Simulation summary

| formula | system | theory | remark | F(adsorbate)-Cu(surface) bond distance [angstrom] | perpendicular height above the outermost heavy atom of the adsorbate-free substrate [angstrom] |
|---|---|---|---|---|---|
| bare Cu(100) | F atom (bonded to 2 Cu of the surface; one of 2 alike) of reacted XeF2 (split into Xe (on Cu) and 2 × F (on Cu)), coverage 0.99 per nm² | r²SCAN+rVV10 | other products may be lower | 1.94 | 1.5 |